Within harmonic transition-state theory on r2SCAN+rVV10//rev-vdW-DF2, H loss from adsorbed SiH3N(CH3)2 to give SiH2N(CH3)2* and H* on the Co/Si termination of CoSi(100) after preadsorption of 3.4 CO/nm² (simulation cell of 1.17 nm² in the surface plane) (remark: the same calculation in rev-vdW-DF2 missed its lab check on clean surfaces' barriers; an adsorbed state may be short-lived; it may split as it lands; the slab's lower magnetic state isn't used; may be too fast, as any rise to the separated fragments isn't counted) is found to have a log10 of the forward rate constant in s⁻¹ at 200 °C of 12.2, a log10 of the forward rate constant in s⁻¹ at 300 °C of 12.4 and a log10 of the forward rate constant in s⁻¹ at 400 °C of 12.6.